Calculated properties

[r2SCAN+rVV10] a-HfO2 (6.7 OH/nm²), butylsilane adsorbed, A = 1.19 nm² per cell (remark: one patch of a glass that a learned potential made): shortest distance from the molecule's H to the surface's Hf = 2.43 Å, net Bader charge of the adsorbed molecule = 0.00 e
[transition-state theory on optB88-vdW//r2SCAN+rVV10] clean TiN(100), reaction Ru(tmm)(CO)3 → Ru(tmm)(CO)2* + CO* (Ru(tmm)(CO)3 = tricarbonyl(trimethylenemethane)ruthenium) at a full inhibitor layer of iodoethane (bound by EtI → C2H5* + I*; 1.7 per nm²), less one molecule per cell,, 1.78 nm² supercell, gas pressure 10 Pa (remark: not checked against measurements; an unconfirmed saddle; its electronic state is in doubt; with estimated vibrations): Arrhenius activation energy of the reaction from the adsorbed state (250 °C) = 0.73 eV, log10 of the rate constant of the reaction from the adsorbed state in s⁻¹ (250 °C) = 6.1, log10 of the reverse rate constant in s⁻¹ (250 °C) = 0.1, log10 of the forward rate per site in s⁻¹, ignoring the reverse reaction (250 °C) = 2.0
[transition-state theory on HSE06-D3(BJ)//r2SCAN+rVV10] dried amorphous SiO2, with strained, exposed Si and 1.4 free OH per nm², reaction Ru(EtCp)2 → RuC14H17* + H* (Ru(EtCp)2 = bis(ethylcyclopentadienyl)ruthenium) at a full inhibitor layer of (dimethylamino)trimethylsilane (bound by SiMe3(NMe2) → SiC3H9* + C2H6N*; 0.7 per nm²), 1.45 nm² cell, gas at 10 Pa (remark: not checked against measurements; an unconfirmed saddle; one patch of a glass that a learned potential made; the product can fall back, so it assumes a further step that takes 1 s; the slab has a lower form; with estimated vibrations): log10 of the net rate per site in s⁻¹, ignoring competing reactions (150 °C) = -14.6, log10 of the net rate per site in s⁻¹, ignoring competing reactions (250 °C) = -13.6, log10 of the net rate per site in s⁻¹, ignoring competing reactions (350 °C) = -14.0